Formula  Space group  System  Functional  Remark  Theoretical energy gap [eV]
HfAuN  -  (010)-oriented film, ca. 10 Å thick, in the ordered crystal's own setting  HSE  -  0.00
LaPtAuSi$_{2}$(100) surface  P4/nmm, #129  d$_{slab}$ = 10.8 Å  HISS+SOC  -  0.00
Li$_{2}$ReBr$_{6}$  P-31m, #162  -  HISS  not the ground state  3.32
AgInSn  F-43m, #216  -  HSE  -  0.00
Co$_{2}$RuPdCu$_{3}$  Fmm2, #42  -  r²SCAN  -  0.00
HfTiMo2N4  C2/m  (010) surface, 7.2 Å film  r2SCAN+rVV10  -  0.00
Y$_{6}$Al$_{2}$C(111) surface  Fm-3m, #225  d$_{slab}$ = 5.5 Å  HISS  -  0.00
Pt$_{3}$B$_{2}$  R-3c, #167  -  MS-B86bl  -  0.00